DFT results

Tl2TbBiS4 (P2/m) was studied in r2SCAN+rVV10, where its electron effective mass at 3° from [101] equals 0.18 m0, its electron mass parallel to the b-axis equals 0.21 m0 and its electron effective mass at 8° from [10−1] equals 0.81 m0.
Within r2SCAN+rVV10, Ba2InUS6 (P21/c) is found to have an electron mass parallel to the b-axis of 1.1 m0 and an effective mass of electrons along the crystallographic a axis of 1.4 m0.